Q: What does r2SCAN give for F in an interstitial position in Ti2CN (space group #141) (most stable site, F takes a site of N and pushes that atom out, F next to 6 Ti and 2 C and 1 N, one N atom moved from its own site to a site of C, host C displaced off the lattice sites)?
A: The F LVM energy (lowest of 3 modes, fixed host) is 35 meV, the intermediate ħω of the three localized F modes in a rigid host lattice is 37 meV and the highest F vibrational frequency ħω in the rigid-lattice approximation is 47 meV.